Calculated properties

compound	space group	system	method	remark	IP [eV]	measured
LaSi2NbO8(100) slab	I-4m2	6.9-Å-thick slab	optB88-vdW	-	7.33	-
CdGeBr6	R3	sheet, 1 layer	LDA	-	6.84	-
ZrTiSeSO4	-	freestanding sheet	LDA	doubtful	5.92	-
SiO2(100) slab	P2_1	8.7-Å-thick slab	HSE06@PBE	-	9.64	SiO2 (amorphous): ionisation energy 9.4 eV
NaAgCl2	P4/mmm	(110) surface, 11.0 Å film	HSE06@PBE	-	6.21	-
ilmenite-type ZnSnO3(10-11) slab	R-3	8.9-Å-thick slab	PBE+D3	-	6.52	-
1T-SnSSe	-	freestanding sheet, 1L nanosheet	PBE+D3(BJ)	doubtful	6.28	-
diamond cubic Si(111) slab	-	6.3 Å layer with hydrogen surface passivation	LDA	-	5.01	-
InGaPAs(100) slab	Pmn2_1	6.2-Å-thick slab	PBE	-	5.17	-
BaNCSCl(010) slab	P2_1/m	9.1-Å-thick slab	PBE	-	5.71	-
GeC	P6_3/mmc	freestanding sheet, 1L nanosheet	rev-vdW-DF2	-	5.01	-
fluorite CdF2(111) slab	Fm-3m	15.6-Å-thick slab	PBEsol	-	8.24	CdF2 (Fm-3m): ionisation energy 11.7 eV (photoemission threshold, UPS)
Rb2S	-	thin (111)-oriented layer, ~9 Å thick, outermost Rb replaced by Cs	PBEsol+SOC	-	2.53	-
Pb4SSe2Te	Cm	freestanding sheet, 1L nanosheet	HSE06@PBE	doubtful	4.67	-
NaLaTe2(10-10) slab	R-3m	4.0-Å-thick slab	r2SCAN	-	4.65	-
CrF3(10-10) slab	R-3c	7.1-Å-thick slab	HSE06	-	8.45	-
MgTa2O6	P42/mnm	(001) surface, 4.6 Å film	PBE0@PBE	-	8.99	-
Sc2F3Br3	R3	sheet, 3 layers	PBE0+D3(BJ)	doubtful	5.50	-
Sn2S3Se	Pm	freestanding sheet, N = 3 layers	LDA	doubtful	6.22	-
WMo2S6	Cm	sheet, 2 layers	r2SCAN	doubtful	5.59	-
Zn4Se2TeS(100) slab	I-42m	11.4-Å-thick slab	PBEsol	-	4.80	-
gray tin (Sn)	-	(110) surface plane, 11.6 Å layer with hydrogen surface passivation	PBEsol	-	4.45	-
Y2O3	-	thin (100)-oriented layer, ~11 Å thick, outermost O replaced by S	WC	-	5.30	-
CoF3(10-10) slab	R-3c	7.4-Å-thick slab	PBE	not the ground state	7.87	-
LuAlO3(11-20) slab	R3c	5.2-Å-thick slab	PBE	-	6.06	-
AgInCl4	C2/m	sheet, 2 layers	HSE06	-	7.67	-
HfSe2	-	sheet	PBEsol	-	5.62	-
hexagonal La2O3(0001) slab	P-3m1	12.1-Å-thick slab	r2SCAN+rVV10	-	5.75	-
GeSb2Se4	R3m	freestanding sheet, 1L nanosheet	LDA	doubtful	5.12	-
ScGaN2	P3m1	(11-20) surface, 5.0 Å film	PW91	-	4.51	-
ZrSSe	P3m1	freestanding sheet, N = 2 layers	PBE+D3(BJ)	-	5.77	-
orthorhombic BaF2	Pnma	(001) surface, 16.0 Å film	HSE03	-	8.05	-